Simulation summary

| formula | space group | theory | magnetic moment per atom [μB/atom] |
|---|---|---|---|
| NaBa$_2$PuO$_6$ | Fm$\bar{3}$m | DFT (r2SCAN) | 0.00 |
| Cu$_2$MnSnSeS$_3$ | Cm | DFT (r2SCAN) | 0.00 |